hexagonal Ba2Mg6Ag3 (space group P-62m) / r2SCAN / bare plasma frequency ωpl: 3.82 eV / Fermi-surface rms average of vF: 4.97 ×10⁵ m/s / λ × ρ0: 18.7 ×10⁻¹⁶ Ω m² / lowest plasma frequency ωp: 3.33 eV / maximum plasma energy ħω_p: 4.65 eV / ρλ product along the best axis: 13.0 ×10⁻¹⁶ Ω m²
monoclinic LaBi3Se6 (space group P21/m) / r2SCAN+rVV10 / ratio of bulk modulus to shear modulus: 2.42 / longitudinal wave speed cL: 2.99 km/s / transverse speed of sound: 1.54 km/s / Debye velocity: 1.73 km/s / characteristic Debye temperature Θ: 167 K / lower limit of lattice thermal conductivity: 0.36 W m⁻¹ K⁻¹
KScH2As2O8 (space group C2/c) / r2SCAN shifted to the HSE06 gap / photon energy hν at the 1 per micron onset of direct absorption: 6.55 eV / computed excess of the optical onset over the energy gap: 0.40 eV / photon energy hν at the 10 per micron onset of direct absorption: 6.98 eV / α at 589 nm (direct transitions only): 0.00 per μm / ideal solar conversion efficiency of a 0.5 micron thick PV cell without phonon-assisted absorption: 0.0 %
MgAg2Zn3 (space group Fmmm) / r2SCAN / N_4d(EF) of Ag in states/(eV·Ag atom): 0.031 / N_3d(EF) of Zn in states/(eV·Zn atom): 0.004